crystal, space group, case, theory, remark, result
CrB-type scandium monosilicide, -, -, rSCAN, -, density of states within about 0.2 eV of the Fermi level 0.481 states/eV per atom; mean Fermi velocity 4.668 10⁵ m/s
rhombohedral Ca₂SnI₆ (calcium tin iodide), "R3̄m, no. 166", -, r2SCAN, doubtful, hole mass (harmonic mean over directions) 1.864 m_e
epsilon-tellurium(IV) iodide, -, "+2.4% biaxial strain in the (001) plane, other dimensions held", SevenNet-0+D3(BJ) (machine-learned potential), -, "energy relative to the unstrained cell 3.991 meV/atom; mean in-plane stress, positive in tension 0.553 GPa"
tetragonal Ba₂MgF₆ (barium magnesium fluoride), "I4/mmm, no. 139", -, vdW-DF2, -, electron effective mass 0.53 electron masses